crystal, space group, case, functional, result
Ga2Ru, "P4/mmm, no. 123", -, DFT (r2SCAN), elastic constant C13 115.1 GPa; elastic constant C33 221.9 GPa; elastic constant C44 43.55 GPa; Poisson's ratio (Hill average) 0.322; longitudinal speed of sound in a polycrystal 4.903 km/s; transverse speed of sound in a polycrystal 2.514 km/s
NbZn2Sn, P4/mmm, -, DFT (PBEsol), elastic constant C13 86.29 GPa; elastic constant C33 185.8 GPa; elastic constant C44 72.59 GPa; Poisson's ratio (Hill average) 0.330
PbCs2Cl2At2, "I4/mmm, no. 139", -, DFT (PBEsol), elastic constant C13 4.29 GPa; elastic constant C33 24.43 GPa; elastic constant C44 1.06 GPa; Poisson's ratio (Hill average) 0.350
MnLiTl2H6, "P-3m1, no. 164", -, DFT (PBEsol), elastic constant C13 11.74 GPa; elastic constant C33 67.41 GPa; elastic constant C44 6.43 GPa; largest spin moment on one atom 2.054 μB; magnetocrystalline anisotropy (positive for an easy axis) 0.016 meV/atom; magnetocrystalline anisotropy per volume (positive for an easy axis) 0.226 MJ/m³
Sc2SbSe, R-3m, on the lattice of Sc2SbTe, DFT (r2SCAN), elastic constant C13 25.66 GPa; elastic constant C33 87.74 GPa; elastic constant C44 37.26 GPa; Poisson's ratio (Hill average) 0.201; longitudinal speed of sound in a polycrystal 4.386 km/s; transverse speed of sound in a polycrystal 2.683 km/s
VMn3Ag3Se8, "R-3m, no. 166", -, DFT (r2SCAN), elastic constant C13 48.70 GPa; elastic constant C33 80.67 GPa; elastic constant C44 12.20 GPa; largest spin moment on one atom 4.038 μB; Poisson's ratio (Hill average) 0.377; longitudinal speed of sound in a polycrystal 3.691 km/s
TiCoNi2Ge2, P4mm, -, DFT (PBEsol), elastic constant C13 136.6 GPa; elastic constant C33 284.8 GPa; elastic constant C44 25.95 GPa; largest spin moment on one atom 0.985 μB; Poisson's ratio (Hill average) 0.376; longitudinal speed of sound in a polycrystal 5.306 km/s
Al2CoCu, "P4/mmm, no. 123", -, DFT (PBEsol), elastic constant C13 136.0 GPa; elastic constant C33 216.4 GPa; elastic constant C44 125.5 GPa; Poisson's ratio (Hill average) 0.306; longitudinal speed of sound in a polycrystal 6.519 km/s; transverse speed of sound in a polycrystal 3.447 km/s